First-principles data

germanium telluride in R3m, No. 160, polar rhombohedral structure, shear on the (01-1-1) plane along [10-11], other stress components relaxed / r2SCAN / shear modulus (at small strain): 23.7 GPa
CoSi2 in Fm-3m, fluorite-type structure, in shear on (111) along [11-2], other stresses relaxed / r2SCAN / shear modulus (at small strain): 62 GPa